Calculated properties

| formula | symmetry | method | remark | result |
|---|---|---|---|---|
| Sc3Ag2Zn | P4/mmm | r²SCAN | - | CIELAB lightness 70; CIE 1976 a* coordinate 7; yellowness (b*) 0.00; CIELAB chroma C* 7 |
| C15H11ClO | P-1, No. 2 | r²SCAN+SOC | - | spin-splitting energy ΔE (VB) 0.00 meV; spin-splitting coefficient αVB 0.00 eV Å; spin splitting ΔCB 0.00 meV; k-linear conduction-band spin-splitting coefficient 0.00 eV Å |
| BaTiGeO5 | C2/c, No. 15 | r²SCAN | elastically unstable | elastic constant C44 -32.8 GPa; elastic constant C55 77.5 GPa; elastic constant C66 48.0 GPa; elastic constant C15 48.4 GPa; elastic constant C25 3.8 GPa; elastic constant C35 -24.1 GPa |
| SrIn2Se2S2 | Cccm, No. 66 | r²SCAN+rVV10 | - | rigidity modulus 21.3 GPa; elastic modulus 53.6 GPa; Poisson ratio (ν) 0.26; mass density 4.69 g/cc; bulk modulus 35.3 GPa; universal elastic anisotropy (AU) 0.49 |
| La2FeRu3 | R-3m, No. 166 | r²SCAN | - | width of the hyperbolic region 0.00 eV; interband ε2 averaged over 800–2500 nm 61 |
| LaAgGa | Imm2, No. 44 | r²SCAN | - | ρ × λ (worst axis) 38.1 ×10⁻¹⁶ Ω m² |
| Ca2BiScO6 | P2_1/c, No. 14 | r²SCAN | - | hole effective mass mh* at 11° from [001] 2.3 m_0; hole effective mass along [010] 4.0 m_0; hole effective mass at 11° from the normal to the bc plane 6.0 m_0 |
| BiVO3F | P2_1/c, No. 14 | r²SCAN+U | - | formation energy -2.24 eV per atom |